With binary-encounter-Bethe (BEB) theory on Hartree-Fock orbitals with an ωB97M-V threshold, we obtain for gaseous MgCp(NCO) (name: (cyclopentadienyl)(isocyanato)magnesium) (remark: not checked against measurements) a maximum total electron ionization cross section σ$_{max}$ of 16.5 Å² and a position of the maximum in the electron ionisation cross-section of 78 eV.
Calculations on bis(acetylacetonato)dioxomolybdenum adsorbed on a full inhibitor layer of acetic acid (bound by AcOH + NH2* → C2H3O2* + NH3; 4.3 per nm²) on amorphous Si$_{3}$N$_{4}$ with surface densities of 4.3 NH$_{2}$ and 4.3 NH per nm² (surface cell area 1.16 nm²) with transition-state theory on HSE06-D3(BJ)//r2SCAN+rVV10 (remark: not checked against measurements; one patch of a glass that a learned potential made; the slab has a lower form; with estimated vibrations) yield an E$_{a}$(molecular desorption, 250 °C) in the Arrhenius rate law of 0.99 eV, a 150 °C rate constant for desorption as the intact molecule, as log10(k/s⁻¹) of 6.7, a 250 °C rate constant for desorption as the intact molecule, as log10(k/s⁻¹) of 9.0 and a 350 °C rate constant for desorption as the intact molecule, as log10(k/s⁻¹) of 10.5.